{"compound": "uranium palladium silicide UPd₂Si₂", "space_group": "I4/mmm", "method": "r2SCAN", "σ_abs/V for a small spherical nanoparticle in water at λ = 400–700 nm [μm²/μm³]": 21, "σ_abs/V for a small spherical nanoparticle in water at λ = 700–1350 nm [μm²/μm³]": 6.0}
{"compound": "AsHSe₂", "space_group": "P1̄", "method": "r2SCAN+rVV10", "energy offset between the first and second valence bands [eV]": 0.18}
{"compound": "La₃CO₂", "space_group": "Fddd", "method": "r2SCAN", "CIE L*": 52, "CIELAB a*": -1, "b*": 10, "chroma C*": 10}
{"compound": "intermetallic Ta₆PdAu", "space_group": "Pm3̄", "method": "r2SCAN", "Ta 5d PDOS at EF (states/eV/Ta atom)": 1.61, "Pd 4d PDOS at EF (states/eV/Pd atom)": 0.55, "Au 5d PDOS at EF (states/eV/Au atom)": 0.30}
{"compound": "Hf₂ON₂", "space_group": "P1", "method": "r2SCAN", "B/G ratio": 2.09, "longitudinal sound velocity [km s⁻¹]": 5.94, "transverse sound velocity [km s⁻¹]": 3.21, "mean acoustic wave velocity [km s⁻¹]": 3.59, "Debye temperature [K]": 458, "minimum lattice thermal conductivity κ_min [W/m-K]": 1.3}
{"compound": "manganese vanadium telluride MnVTe₄", "space_group": "P2/m", "method": "r2SCAN+rVV10", "average atomic basin volume of manganese from Bader analysis [Å3]": 12.1, "average atomic basin volume of vanadium from Bader analysis [Å3]": 11.5, "average atomic basin volume of tellurium from Bader analysis [Å3]": 34.2}
{"compound": "Sc8Ga2Ge", "space_group": "C2/m", "method": "r2SCAN", "Sc–Ga nearest-neighbor distance [Å]": 2.77, "Sc–Ge nearest-neighbor distance [Å]": 2.78}
{"compound": "strontium indium tin hydride SrInSnH", "space_group": "P3m1", "method": "r2SCAN+rVV10 shifted to the HSE06 gap", "ordinary index no at 589 nm (E ⊥ c)": 5.12, "refractive index along the c axis at 589 nm": 4.32}
{"compound": "La₆As₃P₂Se", "space_group": "C2/m", "method": "r2SCAN+rVV10", "elastic tensor component C11 [GPa]": 168, "elastic tensor component C12 [GPa]": 27.7, "elastic tensor component C13 [GPa]": 31.6, "elastic tensor component C22 [GPa]": 133, "elastic tensor component C23 [GPa]": 65.8, "elastic tensor component C33 [GPa]": 128}
{"compound": "intermetallic Mg₃RuPd₂Sn₃", "space_group": "P6̄2m", "method": "r2SCAN", "interband part of Im ε(ω) at a photon energy of 0.5 eV": 75, "interband part of Im ε(ω) at a photon energy of 0.75 eV": 43, "interband part of Im ε(ω) at a photon energy of 1 eV": 23, "interband part of Im ε(ω) at a photon energy of 1.25 eV": 22, "interband part of Im ε(ω) at a photon energy of 1.5 eV": 22, "interband part of Im ε(ω) at a photon energy of 2 eV": 12}
{"compound": "intermetallic Zr₃Pd₄Cu₂", "space_group": "C2/m", "method": "r2SCAN", "average interband contribution to Im(ε) in the 800–2500 nm range": 24}
{"compound": "potassium neptunium vanadium sulfide K₃NpV₂S₆", "space_group": "C2/m", "method": "r2SCAN", "magnitude of the Np spin magnetic moment with spin-orbit coupling [Bohr magnetons]": 2.96, "magnitude of the V spin magnetic moment with spin-orbit coupling [Bohr magnetons]": 2.10, "total spin moment (SOC included) [μB per formula unit]": 7.87}
{"compound": "intermetallic MoNi₅Pt₆", "space_group": "Immm", "method": "r2SCAN", "bandgap calculated with spin–orbit coupling (SOC) [eV]": 0.00}
{"compound": "barium palladium gold germanide Ba₂Pd₃AuGe₄", "space_group": "P4̄m2", "method": "r2SCAN", "average atomic basin volume of barium from Bader analysis [Å3]": 24.5, "average atomic basin volume of palladium from Bader analysis [Å3]": 21.6, "average atomic basin volume of gold from Bader analysis [Å3]": 23.7, "average atomic basin volume of germanium from Bader analysis [Å3]": 19.3}
{"compound": "GdAl2Si2", "space_group": "P-3m1", "method": "r2SCAN", "ε′(633 nm)": 8.4, "ε2 at 633 nm": 18}
{"compound": "ZrIrGa5", "space_group": "P4/mmm", "method": "r2SCAN", "elastic tensor component C11 [GPa]": 207, "elastic tensor component C12 [GPa]": 59.7, "elastic tensor component C13 [GPa]": 94.1, "elastic tensor component C33 [GPa]": 206, "elastic tensor component C44 [GPa]": 47.3, "elastic tensor component C66 [GPa]": 37.5}